Computed values

Compound	System	Theory	Remark	Result
a free-standing (110) film of 4 cation layers cut from polar orthorhombic (Pca21) HfO2	polar axis c, bare	r2SCAN+rVV10	not checked against measurements; the k-mesh can miss a band edge	electron affinity (from the bulk band edge, mean of both faces) 1.24 eV
freestanding (101)-oriented tetragonal Hf0.5Zr0.5O2 (P42/nmc) thin film with a thickness of 5 cation layers	alternating Hf/Zr planes, 2 Cl substituting for each of 1 O per 45 Å² per side, indexed to a 3.6 × 3.6 × 5.2 Å cell	r2SCAN+rVV10	not checked against measurements; the k-mesh can miss a band edge	electron affinity (from the bulk band edge, mean of both faces) 3.91 eV
unsupported (001) nanosheet comprising 6 cationic layers of orthorhombic Pca21-ZrO2	P along [001], double-sided H2O adsorption (1 per face) with 1 H⁺ removed at P+ and re-adsorbed at P−, all per 27 Å² cell	r2SCAN+rVV10	not checked against measurements; sensitive to the arrangement of H; the k-mesh can miss a band edge	electron affinity (from the bulk band edge, polarization's positive face) 2.41 eV; electron affinity (from the bulk band edge, polarization's negative face) 1.44 eV